Simulation summary

When a (010) film of Hf2ZrIn3 (about 13 Å thick ({110} on the underlying tetragonal axes)) is calculated with PBEsol, the lattice constant a is 4.369 Å, the lattice constant b is 4.389 Å, the mean distance to the nearest neighbour is 3.060 Å and the height between the outermost atoms is 11.15 Å.

We ran r2SCAN on the Ir_Mg defect in cubic Mg2Ge (sublattice concentration 1/32) and found that its lattice constant a is 6.342 Å, its mean distance from the doped site to its 4 nearest neighbours is 2.663 Å and its change in volume per atom is -1.186 %.

We ran r2SCAN on Al3InZr12 (space group #123) and found that its lattice constant a is 4.398 Å and its lattice constant c is 17.59 Å.

When MnMg2Se3 (space group #8) is calculated with r2SCAN (remark: not the ground state), the lattice constant a is 7.253 Å, the lattice constant b is 12.55 Å and the lattice constant c is 4.195 Å.

We ran r2SCAN on Be substituting for Al (site 4 of 6) in Al3As2Sb (space group Pm) (1 in 12) and found that its lattice constant a is 7.189 Å, its lattice constant b is 4.020 Å, its lattice constant c is 10.12 Å, its mean distance from the doped site to its 4 nearest neighbours is 2.352 Å and its change in volume per atom is -2.315 %.

We ran r2SCAN on Sc4BBi2 (space group I4/mmm) and found that its lattice constant a is 4.606 Å, its lattice constant c is 15.10 Å, its density is 6.308 g/cm³, its mean distance to the nearest neighbour is 2.519 Å and its shortest distance between two atoms is 2.303 Å.

When Hf2CN (space group Pmm2) is calculated with r2SCAN, the lattice constant a is 4.571 Å, the lattice constant b is 4.572 Å and the lattice constant c is 9.156 Å.

When In3Cu8Hf (space group #8) is calculated with r2SCAN, the lattice constant a is 8.600 Å, the lattice constant b is 4.967 Å and the lattice constant c is 8.639 Å.

When the Hf_Mo defect in Al5Mo (space group #182) (sublattice concentration 1/8) is calculated with r2SCAN, the lattice constant a is 4.891 Å, the lattice constant c is 8.887 Å, the mean distance from the doped site to its 12 nearest neighbours is 2.832 Å and the change in volume per atom is 1.380 %.

We ran PBEsol on a substitutional vanadium impurity at the Mo site (next to 6 Ge and 4 Si) in Mo2WGe3Si3 (space group #8) (sublattice concentration 1/6) and found that its lattice constant a is 8.620 Å, its lattice constant b is 3.240 Å, its lattice constant c is 9.729 Å, its mean distance from the doped site to its 10 nearest neighbours is 2.629 Å and its change in volume per atom is -0.485 %.

When the As_Se defect (site 5 of 8) in Pt5Se8Te2 (space group #156) (sublattice concentration 1/24) is calculated with r2SCAN+D3(BJ), the lattice constant a is 3.804 Å, the lattice constant c is 25.68 Å, the mean distance from the doped site to its 3 nearest neighbours is 2.506 Å and the change in volume per atom is -0.755 %.

We ran r2SCAN on CrNbP (space group #157) and found that its lattice constant a is 6.442 Å and its lattice constant c is 3.322 Å.

We ran r2SCAN on Nb10Si7 (space group #162) and found that its lattice constant a is 7.681 Å and its lattice constant c is 5.315 Å.

We ran r2SCAN on the Ta_W defect (6-fold site) in W2Hf (space group #194) (sublattice concentration 1/24) and found that its lattice constant a is 5.399 Å, its lattice constant c is 8.685 Å, its mean distance from the doped site to its 6 nearest neighbours is 2.715 Å and its change in volume per atom is 0.381 %.

When the Co_W defect in β-WP2 (sublattice concentration 1/12) is calculated with r2SCAN, the lattice constant a is 3.173 Å, the lattice constant b is 11.18 Å, the lattice constant c is 4.974 Å, the mean distance from the doped site to its 7 nearest neighbours is 2.474 Å and the change in volume per atom is -0.589 %.

When the Mg_Al defect (site 2 of 2) in AlGa2N3 (space group #6) (sublattice concentration 1/8) is calculated with r2SCAN, the lattice constant a is 5.470 Å, the lattice constant b is 3.160 Å, the lattice constant c is 7.738 Å, the mean distance from the doped site to its 4 nearest neighbours is 2.043 Å and the change in volume per atom is 0.877 %.